First-principles data

With r2SCAN meta-GGA, we obtain for Bi3ScO6 in R-3 a volume of 16.1 Å³ per atom.

Calculations on Ba3Ni7B2 in R-3m with r2SCAN meta-GGA yield a volume of 15.6 Å³ per atom.